{"formula": "NbLuO₄(0 0 1) surface", "sg": "P2₁", "case": "10.7 Å film", "xc": "LAK", "remark": "doubtful: it includes the strain energy of another functional's geometry", "surface energy σ [J m⁻²]": 2.1}
{"formula": "CaPt3O4", "sg": "Pm-3n", "case": "neutral Ca vacancy, 32-atom cell", "xc": "DFT-PBE", "DOS near EF (about ±0.4 eV) [states/eV per atom]": 0.226}
{"formula": "NbTaN₂(1 0 0) surface", "sg": "Imm2", "case": "8.8 Å film", "xc": "DFT-PBEsol", "surface energy σ [J m⁻²]": 3.3}
{"formula": "Sn₂SiGeO₈", "sg": "P1", "xc": "DFT-PBE", "remark": "doubtful", "directional harmonic mean hole mass ⟨1/mh*⟩⁻¹ [m_0]": 4.925}
{"formula": "MgLa₃", "case": "(111)-oriented film, about 9 Å thick, with Pt for the outermost La", "xc": "DFT (LDA)", "DOS near EF (about ±0.2 eV) [states/eV per atom]": 0.662}
{"formula": "B20 CoSi", "sg": "P2₁3", "xc": "SCAN", "theoretical Eg [eV]": 0.0}
{"formula": "CdZnSe2", "sg": "R3m", "case": "Au substituting for Cd, 1 in 7", "xc": "DFT-r2SCAN", "remark": "doubtful: it includes the strain energy of another functional's geometry", "energy of substitution [eV]": 2.3}
{"formula": "BiYNa", "sg": "I4/mmm", "xc": "MACE-MPA-0 (machine-learned potential)", "remark": "without LO-TO splitting", "highest optical phonon frequency at Γ [cm⁻¹]": 176}